Computed values

Within r²SCAN+U, potassium sodium cerium iodide (KNa₂CeI₆) in R3 is found to have a shortest Ce–I distance of 3.16 Å, a shortest Na–I distance of 3.18 Å and a shortest K–I distance of 3.44 Å.

Fe(SO4)2 in C2/m was studied in r²SCAN+U+rVV10, where its shortest S–O distance equals 1.46 Å and its shortest Fe–O distance equals 1.97 Å.

silver hafnium nitride (AgHf₄N₃) in R-3m was studied in r2SCAN, where its shortest Hf–N distance equals 2.22 Å and its shortest Ag–Hf distance equals 2.98 Å.

nickel copper hydride (NiCuH) in P4/mmm was studied in r2SCAN, where its shortest Ni–H distance equals 1.79 Å and its shortest Cu–H distance equals 1.89 Å.

hafnium ruthenium iodide (HfRuI₆) in P-31m was studied in r²SCAN+rVV10, where its shortest Ru–I distance equals 2.73 Å and its shortest Hf–I distance equals 2.83 Å.

Within r²SCAN+U+rVV10, copper manganese oxide (CuMn₃O₈) in R-3m is found to have a shortest Mn–O distance of 1.90 Å and a shortest Cu–O distance of 1.93 Å.

Within r2SCAN, lithium strontium copper arsenide (LiSr₂CuAs₂) in P-6m2 is found to have a shortest Cu–As distance of 2.51 Å, a shortest Li–As distance of 2.51 Å and a shortest Sr–Cu distance of 3.27 Å.

terbium thulium magnesium sulfide (TbTmMgS₄) in Imma was studied in r2SCAN, where its shortest Mg–S distance equals 2.48 Å, its shortest Tm–S distance equals 2.70 Å and its shortest Tb–S distance equals 2.74 Å.